According to DFT-HSE06, the Zr_{La}–Vac_{O} center in hexagonal La2O3 (P-3m1) (charge 0, spin 1/2, on the O site with 4 La at a mean 2.39 Å, about Cs symmetry, nucleus: La with 6 O at 2.34 to 2.78 Å, 3.76 Å from the atom with the most spin) (remark: hardly checked against measurements for such a metal; this charge is never the stable one; the orbital term is left out, and may be large; the isotropic part lacks core polarization) has a ¹³⁹La A-tensor principal component (smallest in magnitude) of 80.1 MHz, a principal ¹³⁹La hyperfine coupling of second-largest magnitude of 84.9 MHz and a lanthanum-139 principal hyperfine constant A_zz (largest in magnitude) of 119 MHz.